Computed values

amorphous HfO₂ surface at a coverage of 6.7 OH per nm², surface O atom (bonded to 3 Hf, and to Si of the adsorbate; 3.5 Å below the adsorbate-free surface's top heavy atom) beside intact adsorbed SiH3Cl, surface coverage 0.84 nm⁻²
functional: r2SCAN+rVV10
remark: one small patch, and a learned potential made the glass; at best metastable, as a reacted form is lower
shortest bond length O-Hf: 2.09 Å
longest bond length O-Hf: 2.46 Å
bond length O-Si (to the adsorbate): 1.87 Å